formula & case & method & remark & result \\
\hline
amorphous InGaZnO4 of low density (5.24 g/cm³) & Ga atom (with a share of the trapped electrons; neighbours O at 1.84, 1.91 and 1.91 Å; nearest metal In at 2.67 Å; 1.42 Å from the defect) at an O vacancy (charge 0; the missing O was bonded to 1 In, 1 Ga and 1 Zn; nearest metals In at 1.4 Å, Ga at 1.4 Å, Zn at 2.6 Å, Zn at 3.4 Å and Zn at 3.5 Å) & DFT (r2SCAN) & such values missed their lab check; a learned potential made the glass & quadrupole interaction constant C_Q of the ⁷¹Ga nucleus -17.0 MHz; quadrupolar asymmetry parameter η$_Q$ 0.66 \\
clean Ru(0001) surface & reaction Ru(tmm)(CO)3 → Ru(tmm)(CO)2* + CO* (Ru(tmm)(CO)3 = tricarbonyl(trimethylenemethane)ruthenium) at a full inhibitor layer of C6H6 (bound by C6H6 → C6H6*; 2.5 per nm²), cell footprint 1.57 nm² & r²SCAN+rVV10 & not checked against measurements; includes a rearrangement of the surface; the inhibitors move aside, over an unknown barrier & energy of the adsorbed products relative to the separated reactants -2.69 eV \\
OH-covered amorphous SiO$_2$ (4.1 nm⁻²) & etch step (*O)SiF3 + HF(g) → *OH + SiF4(g) (HF breaking the last Si-O back bond; once the site has reacted with 2 HF), Si site with initial d(Si–F) = 1.56, 1.57, 1.57 Å and d(Si–O) = 1.60 Å, 1.45 nm² supercell & r²SCAN+rVV10 & one patch of a glass that a learned potential made; one site of one small amorphous model; the surface is metastable, as it has a lower form & new O–H bond length in the product 0.97 Å \\
wurtzite Al0.75Sc0.25N with In on 4.17% of the cation sites & stress-free, one quasi-random Al34Sc12In2N48 cell, single domain & r²SCAN+rVV10 & not checked against measurements & elastic stiffness constant C$_{11}$ 323 GPa; elastic stiffness constant C$_{12}$ 146 GPa; elastic stiffness constant C$_{13}$ 127 GPa; elastic stiffness constant C$_{33}$ 254 GPa; elastic stiffness constant C$_{44}$ 101 GPa \\